| crystal | space group | system | theory | remark | theoretical bandgap [eV] | experimental value |
|---|---|---|---|---|---|---|
| C5H5NSe3 | P-1, #2 | in the unit cell of C5H5NTe3 | HSE06+D3(BJ) | - | 1.53 | - |
| CuBC4N4 | P-43m, #215 | - | B3LYP | - | 5.08 | - |
| Sr2PtAl | R3m, #160 | +2.4% (0001) biaxial strain, out-of-plane dimension fixed | HSE | - | 0.00 | - |
| V2MoAl | P42/mmc, #131 | -1.5% strain along the [110] axis, no transverse cell relaxation | rSCAN | - | 0.00 | - |
| YZnSn | P63/mmc, #194 | (0001)-plane biaxial strain: +1% | r²SCAN+D3(BJ) | - | 0.00 | - |
| chalcopyrite MgGeAs2 | - | at 1 GPa | DD-PBE0 | - | 1.28 | - |
| Ti6Al2O | P-3m1, #164 | at 3 GPa | WC | - | 0.00 | - |
| MnCr2SiSe6 | R3, #146 | (0001)-plane biaxial strain: -1% | HSE | - | 0.72 | - |
| SrSnHf2O6 | P4/mmm, #123 | - | PBE0@PBE | - | 4.86 | - |
| Sn3Ge | I-42d, #122 | in the unit cell of Sn3Pb | GAM | - | 0.00 | - |
| KAlSeS | P1 | - | HSE | - | 4.06 | - |
| FeCoNi6B4 | Amm2, #38 | at 4 GPa | GGA-PBEsol | - | 0.00 | - |
| LiCu2SbS4 | I-42m, #121 | - | r²SCAN | - | 0.43 | - |
| TiTa2Mo5 | I4/mmm | -0.8% uniaxial strain along [110] | r²SCAN | - | 0.00 | - |
| HfVNi4 | Pmmn, #59 | in the unit cell of VMoNi4 | HISS | - | 0.00 | - |
| Rb2ZnSnTe4 | I-42m, #121 | uniaxially strained by -0.5% along [001] | r²SCAN | - | 1.07 | - |
| CrCu3 | Pm-3m | - | HSE | not the ground state | 0.00 | - |
| rock salt HgSe | - | at 4.5 GPa | HSE12s | - | 0.00 | HgSe (F-43m) at ambient pressure: band gap 0.0 eV (zero-gap material) |
| GeSb4S7 | P-3m1, #164 | - | r²SCAN0 | - | 1.53 | - |
| La2LuNiAl3Ge2 | Amm2 | +2% uniaxial strain along [010] | GGA-PBEsol | - | 0.00 | - |
| SrCaPd2Ga4Si2 | C2, #5 | - | HSE | - | 0.00 | - |
| Gd2NiAl4Si2 | I4/mmm, #139 | - | PBEsol+DMFT | 4f levels left out | 0.00 | - |
| Ti2ZrSe2Te4 | P3m1, #156 | (0001)-plane biaxial strain: +1.6% | rVV10 | - | 0.00 | - |
| SrCaF4 | P4/mmm, #123 | - | HSE | - | 9.00 | - |